CuIr₃La₂P₄ (#115), neutral boron interstitial defect (Bᵢ), 30-atom supercell; rVV10; DOS within ~0.4 eV of E_F: 0.362 states/eV per atom
C14 Laves phase LuRe₂; PBEsol; formation energy from the elements: -0.27 eV per atom